{"formula": "Si(100)-(2×1), with one F on each dimer atom", "case": "etch step F2(g) → F (on a further Si and a further Si) + F (on a further Si), with the surface's Si-Si parted (the first reaction of F2 near the Si-Ge back bond of (*Ge)SiF3; once the site has reacted with 2 F2; Ge in place of two of the site's Si neighbours), 1.18 nm² cell", "xc": "transition-state theory on HSE06-D3(BJ)//r2SCAN+rVV10", "remark": "r2SCAN+rVV10 missed its lab check on barriers; another bond may react more easily; the saddle may be that of another motion", "log10 r (r in s⁻¹ per free site) from the gas phase at 1 Torr, 25 °C": 1.4, "log10 r (r in s⁻¹ per free site) from the gas phase at 1 Torr, 250 °C": 2.2, "log10 r (r in s⁻¹ per free site) from the gas phase at 1 Torr, 600 °C": 2.8}
{"formula": "F-covered SiO2(0001) (α-quartz, 9.7 F/nm²)", "case": "etch step (*O)2SiF2 + CH3F(g) → (*O)SiF3 + *OCH3 (CH3F breaking the Si-O back bond), 1.44 nm² surface cell", "xc": "transition-state theory on RPBE//r2SCAN+rVV10", "remark": "r2SCAN+rVV10 missed its lab check on barriers", "log₁₀ of the barrier-crossing rate (s⁻¹ per free site) from the gas phase at 25 °C and 1 Torr": -55.5, "log₁₀ of the barrier-crossing rate (s⁻¹ per free site) from the gas phase at 250 °C and 1 Torr": -31.1, "log₁₀ of the barrier-crossing rate (s⁻¹ per free site) from the gas phase at 600 °C and 1 Torr": -17.9}
{"formula": "Si0.5Ge0.5(100)-(2×1) surface, each dimer atom capped by one H", "case": "etch step (*Ge)2(*GeH)SiH + HF(g) → (*Ge)2SiHF + *GeH2 (HF breaking the Si-Ge dimer bond), reactant-state bonds at one Si centre: r(Si–H) = 1.49 Å, r(Si–Ge) = 2.38/2.39/2.44 Å, cell area = 1.22 nm²", "xc": "transition-state theory on ωB97M-V//r2SCAN+rVV10", "remark": "r2SCAN+rVV10 missed its lab check on barriers; one random arrangement of the alloy", "log10 r (r in s⁻¹ per free site) from the gas phase at 1 Torr, 25 °C": -19.8, "log10 r (r in s⁻¹ per free site) from the gas phase at 1 Torr, 250 °C": -9.9, "log10 r (r in s⁻¹ per free site) from the gas phase at 1 Torr, 600 °C": -4.5, "log10 k (k in s⁻¹) at 25 °C, starting from the adsorbed state": -13.9, "log10 k (k in s⁻¹) at 250 °C, starting from the adsorbed state": -2.8}
{"formula": "pristine monoclinic ZrO2(-111)", "case": "ligand transfer O* + SO2Cl2 → O-SO2Cl* + Cl*, which hands Cl to a top Zr atom (originally bonded to 6 O), 1.33 nm² surface cell", "xc": "transition-state theory on HSE06-D3(BJ)//r2SCAN+rVV10", "remark": "not checked against measurements", "log10 r (r in s⁻¹ per free site) from the gas phase at 1 Torr, 150 °C": 4.5, "log10 r (r in s⁻¹ per free site) from the gas phase at 1 Torr, 250 °C": 3.8, "log10 r (r in s⁻¹ per free site) from the gas phase at 1 Torr, 350 °C": 3.3, "log10 k (k in s⁻¹) at 150 °C, starting from the adsorbed state": 5.5, "log10 k (k in s⁻¹) at 250 °C, starting from the adsorbed state": 6.8, "log10 k (k in s⁻¹) at 350 °C, starting from the adsorbed state": 7.7}
{"formula": "Ge(111), with one H on each top Ge atom", "case": "etch step (*Ge)3Ge(OH) + HF(g) → (*Ge)2GeF(OH) + *GeH (HF breaking the Ge-Ge back bond), 1.25 nm² cell", "xc": "transition-state theory on r2SCAN+rVV10", "remark": "this method missed its lab check on barriers; a structure isn't fully relaxed", "log₁₀ of the barrier-crossing rate (s⁻¹ per free site) from the gas phase at 25 °C and 1 Torr": -21.7, "log₁₀ of the barrier-crossing rate (s⁻¹ per free site) from the gas phase at 250 °C and 1 Torr": -11.1, "log₁₀ of the barrier-crossing rate (s⁻¹ per free site) from the gas phase at 600 °C and 1 Torr": -5.3}
{"formula": "unmodified α-MoO3(010) surface", "case": "ligand transfer O* + NbF5 → O-NbF4* + F*, which hands F to a top Mo atom (originally bonded to 6 O), 1.29 nm² surface cell", "xc": "transition-state theory on r2SCAN+rVV10", "remark": "not checked against measurements; a higher saddle may lie on the way; a lower path may exist; the slab may be too thin", "log10 r (r in s⁻¹ per free site) from the gas phase at 1 Torr, 150 °C": -3.6, "log10 r (r in s⁻¹ per free site) from the gas phase at 1 Torr, 250 °C": -2.9, "log10 r (r in s⁻¹ per free site) from the gas phase at 1 Torr, 350 °C": -2.5, "log10 k (k in s⁻¹) at 150 °C, starting from the adsorbed state": 0.6, "log10 k (k in s⁻¹) at 250 °C, starting from the adsorbed state": 2.7, "log10 k (k in s⁻¹) at 350 °C, starting from the adsorbed state": 4.2}
{"formula": "adsorbate-free Ge(001)-(2×1)", "case": "reaction SiH3CH3(g) → SiH2CH3* + H* (dissociative adsorption; SiH2CH3 goes to the Sn atom and H to the Ge atom) at neighbouring atoms of two dimers in one row (bare Ge and bare Sn), 2.56 nm² surface cell", "xc": "transition-state theory on HSE06-D3(BJ)//r2SCAN+rVV10", "remark": "r2SCAN+rVV10 missed its lab check on barriers", "log10 r (r in s⁻¹ per free site), from the gas phase at 1 Torr and 300 °C": -0.7, "log10 r (r in s⁻¹ per free site), from the gas phase at 1 Torr and 400 °C": -0.3, "log10 r (r in s⁻¹ per free site), from the gas phase at 1 Torr and 500 °C": 0.1, "log10 k (s⁻¹) for barrier crossing from the adsorbed state, 300 °C": 4.8, "log10 k (s⁻¹) for barrier crossing from the adsorbed state, 400 °C": 6.0, "log10 k (s⁻¹) for barrier crossing from the adsorbed state, 500 °C": 6.8}
{"formula": "clean Si(001)-(2×1) with one C substituted at the closest like top-layer site that is not bonded to the reaction site", "case": "reaction SiH3CH3(g) → SiH2CH3* + H* (dissociative adsorption) at the two atoms of one dimer (bare Si and bare Si), 2.36 nm² surface cell", "xc": "transition-state theory on RPBE//r2SCAN+rVV10", "remark": "r2SCAN+rVV10 missed its lab check on barriers", "log10 r (r in s⁻¹ per free site), from the gas phase at 1 Torr and 400 °C": -0.4, "log10 r (r in s⁻¹ per free site), from the gas phase at 1 Torr and 600 °C": 0.1, "log10 r (r in s⁻¹ per free site), from the gas phase at 1 Torr and 800 °C": 0.5, "log10 r (r in s⁻¹ per free site), from the gas phase at 1 Torr and 1000 °C": 0.8}
{"formula": "a-Al2O3 with an areal fluorine density of 7.2×10¹⁴ cm⁻²", "case": "ligand transfer F* + SiCl4 → Cl* + SiFCl3, which hands Cl to a top Al atom (originally bonded to 2 O and 2 F), 1.11 nm² surface cell", "xc": "transition-state theory on rev-vdW-DF2//r2SCAN+rVV10", "remark": "r2SCAN+rVV10 missed its lab check on barriers; one patch of a glass that a learned potential made; the surface is metastable, as it has a lower form", "log10 r (r in s⁻¹ per free site) from the gas phase at 1 Torr, 150 °C": -2.4, "log10 r (r in s⁻¹ per free site) from the gas phase at 1 Torr, 250 °C": -1.7, "log10 r (r in s⁻¹ per free site) from the gas phase at 1 Torr, 350 °C": -1.3, "log10 k (k in s⁻¹) at 150 °C, starting from the adsorbed state": 3.9, "log10 k (k in s⁻¹) at 250 °C, starting from the adsorbed state": 5.4, "log10 k (k in s⁻¹) at 350 °C, starting from the adsorbed state": 6.4}
{"formula": "β-Si3N4(0001) at surface densities of 6.0 F nm⁻² and 6.0 NH nm⁻²", "case": "etch step (*N)2(*NH)SiF + CH3F(g) → (*N)2SiF2 + *NH(CH3) (CH3F breaking the Si-N back bond (to *NH)), 1.50 nm² surface cell", "xc": "transition-state theory on RPBE//r2SCAN+rVV10", "remark": "r2SCAN+rVV10 missed its lab check on barriers; a lower path may exist", "log₁₀ of the barrier-crossing rate (s⁻¹ per free site) from the gas phase at 25 °C and 1 Torr": -68.2, "log₁₀ of the barrier-crossing rate (s⁻¹ per free site) from the gas phase at 250 °C and 1 Torr": -38.4, "log₁₀ of the barrier-crossing rate (s⁻¹ per free site) from the gas phase at 600 °C and 1 Torr": -22.3}
{"formula": "hydroxylated anatase TiO2(001), with 4.7 terminal OH per nm²", "case": "etch step HF(g) → F (on 1 Ti) + H (on 1 O) (HF splitting its H-F bond, starting over Ti and O), 1.28 nm² cell", "xc": "transition-state theory on rev-vdW-DF2//r2SCAN+rVV10", "remark": "not checked against measurements", "log10 r (r in s⁻¹ per free site) from the gas phase at 1 Torr, 250 °C": 4.6, "log10 r (r in s⁻¹ per free site) from the gas phase at 1 Torr, 600 °C": 4.0, "log10 k (k in s⁻¹) at 25 °C, starting from the adsorbed state": 10.8, "log10 k (k in s⁻¹) at 250 °C, starting from the adsorbed state": 11.4}
{"formula": "hydroxylated β-Ga2O3 substrate, (010) face, OH site density 5.8 nm^-2 (terminal) and 5.8 nm^-2 (bridging)", "case": "reaction OH* + EtSH → SEt* + H2O (surface group's replacement), 1.37 nm² surface cell", "xc": "transition-state theory on rev-vdW-DF2//r2SCAN+rVV10", "remark": "not checked against measurements; the products lie above the transition state", "log10 r (r in s⁻¹ per free site), from the gas phase at 1 Torr and 100 °C": 4.8, "log10 r (r in s⁻¹ per free site), from the gas phase at 1 Torr and 200 °C": 3.9, "log10 r (r in s⁻¹ per free site), from the gas phase at 1 Torr and 300 °C": 3.3, "log10 r (r in s⁻¹ per free site), from the gas phase at 1 Torr and 400 °C": 2.9, "log10 k (s⁻¹) for barrier crossing from the adsorbed state, 100 °C": 9.1, "log10 k (s⁻¹) for barrier crossing from the adsorbed state, 200 °C": 9.9}